Computed values

MgTi2NiIr2Al2 (space group P-4m2); DFT (r2SCAN); nearest-neighbour bond length d(Ir–Al) 2.61 Å; nearest-neighbour bond length d(Ni–Al) 2.61 Å; nearest-neighbour bond length d(Ti–Ir) 2.62 Å; nearest-neighbour bond length d(Ti–Ni) 2.62 Å; nearest-neighbour bond length d(Mg–Ti) 2.68 Å
RbZnSbBr6 (space group P312); r²SCAN+rVV10; nearest-neighbour bond length d(Zn–Br) 2.62 Å; nearest-neighbour bond length d(Sb–Br) 2.81 Å; nearest-neighbour bond length d(Rb–Br) 3.36 Å
AgSb3 (space group R-3m); r²SCAN+rVV10; nearest-neighbour bond length d(Ag–Sb) 2.87 Å; NN Sb–Sb separation 3.05 Å
Ag2Cl13 (space group P-1); r²SCAN+rVV10; NN Cl–Cl separation 2.00 Å; nearest-neighbour bond length d(Ag–Cl) 2.33 Å